Computed values

1. Lu4CSe3 (#65): GGA-PBEsol density of states within about 0.2 eV of the Fermi level 0.284 states/eV per atom
2. W3Mo3Pt2 (#115), -2.4% biaxial strain parallel to (001): r²SCAN calculated band gap 0.00 eV
3. InGaAl3Sb5 (#160): HSE calculated band gap 0.94 eV
4. orthorhombic-I HfO2 (Pbca), +2% uniaxial strain along [100], other dimensions held: r²SCAN mean distance to the nearest neighbour 2.079 Å, shortest distance from Hf to its first shell of neighbours 2.042 Å, longest distance from Hf to its first shell of neighbours 2.211 Å
5. MgRhF6 (#148): r²SCAN lattice constant a 4.965 Å, lattice constant c 13.55 Å, density 4.153 g/cm³, mean distance to the nearest neighbour 1.926 Å
6. TlGaSSe (#156), ε_[1-100] = +2.25%, uniaxial: r2SCAN+D3(BJ) energy relative to the unstrained cell 2.457 meV/atom, uniaxial stress, positive in tension 1.387 GPa
7. CaBiPO6 (#149): r²SCAN formation energy -1.96 eV per atom
8. NiAs-type BaO (P63/mmc), -0.8% biaxial strain in the (11-20) plane: GGA-PBEsol volume 19.7 Å³ per atom